Calculated properties

## largely disordered CdTi on amorphous HfO2 with 7 O/nm² between them
r2SCAN results
remark: a learned potential made the glass; this method failed its lab check
effective work function: 4.005 eV

## crystalline Pt3W on amorphous Al2O3
r2SCAN results
remark: a learned potential made the glass; this method failed its lab check
effective work function: 5.323 eV

## film of La3Ti on amorphous Al2O3
r2SCAN results
remark: a learned potential made the glass; this method failed a lab check: effective work function on HfO₂
effective work function: 3.414 eV

## film of Nb3Ru on amorphous ZrO2
r2SCAN results
remark: a learned potential made the glass; this method failed a lab check: effective work function on HfO₂
effective work function: 3.910 eV

## film of crystalline Zr3Mo on amorphous Al2O3, with 7 O/nm² at the interface
r2SCAN results
remark: a learned potential made the glass; this method failed its lab check
effective work function: 3.298 eV

## film of crystalline Ni3Ta on amorphous ZrO2, with 2 O/nm² at the interface
r2SCAN results
remark: a learned potential made the glass; this method failed its lab check
effective work function: 4.126 eV

## crystalline W on amorphous HfO2 with 7 O/nm² between them
r2SCAN results
remark: a learned potential made the glass; this method failed its lab check
effective work function: 4.065 eV

## film of La3Mo on amorphous ZrO2
r2SCAN results
remark: a learned potential made the glass; this method failed a lab check: effective work function on HfO₂
effective work function: 3.515 eV